Computed values

[r2SCAN meta-GGA] Mg₄Te₃Se(114) slab (P4̄m2): ionization energy = 6.1 eV
[r²SCAN+rVV10] KInSe₂ (potassium indium selenide) (I4/mcm), (110) surface plane: ionization energy = 3.8 eV
[r2SCAN meta-GGA] Bi₂O₂S(010) slab (Pnnm): ionization energy = 5.7 eV
[r²SCAN+rVV10] SnI2Cl2 (C2/c), (001) surface: ionization energy = 7.1 eV
[r2SCAN meta-GGA] BiGaO₄ (bismuth gallium oxide) (Cmmm), (311) surface plane: ionization energy = 6.0 eV
[r2SCAN meta-GGA] Sr₃AlN₃ (strontium aluminum nitride) (P6₃/m), (0001) surface plane: ionization energy = 3.4 eV
[r2SCAN meta-GGA] Al₃BC₃(101̄0) slab (P6₃/mmc): ionization energy = 4.8 eV
[r2SCAN meta-GGA] KSbO₃(0001) slab (R3̄): ionization energy = 4.2 eV
[r²SCAN+rVV10] pyrite-type MgTe2 (Pa-3), (100) surface: ionization energy = 5.3 eV
[r2SCAN meta-GGA] K3I2Br (P-3m1), (10-12) surface: ionization energy = 5.9 eV
[r2SCAN meta-GGA] cubic WNa₂O₄(100) slab: ionization energy = 6.7 eV
[r²SCAN+rVV10] Cd₂HgTe₂Se(110) slab (Cmc2₁): ionization energy = 5.6 eV
[r2SCAN meta-GGA] YKC₈O₈(112) slab (P4/mcc): ionization energy = 6.0 eV
[r²SCAN+rVV10] Na₆Zn(SO₄)₄·2H₂O(011̄) slab (P1̄): ionization energy = 7.3 eV
[r2SCAN meta-GGA] Ga₂K₂Sb₂O₇(0001) slab (P3̄m1): ionization energy = 5.0 eV
[r²SCAN+U] Ruddlesden-Popper Fe₂Sr₃O₆(001) slab (I4/mmm): ionization energy = 4.2 eV